Compound, Symmetry, System, Functional, Mean atomic volume [Å³ per atom]
ZrNb5C4, "P3m1, no. 156", -, MS1, 13.7
PtCo3, "Pm-3m, no. 221", -, MEAM (force field), 12.6
V2Ta3Nb2C7, R3m, +2.4% uniaxial strain along [0001], PBEsol, 10.5
Ca3Cu2O5, "Immm, no. 71", (010)-plane biaxial strain: -0.5%, r2SCAN, 12.1
CeIrCoSi2, "I-4m2, no. 119", -, rMS-RPBEl, 15.8
ordered Cd0.375Hg0.125Zn0.5Se, "R3m, no. 160", P = 4.5 GPa, r2SCAN, 24.1
ScMo2B6, P6/mmm, -, PBEsol, 8.8
K2PdF3Br, "Amm2, no. 38", -, PBEsol, 19.9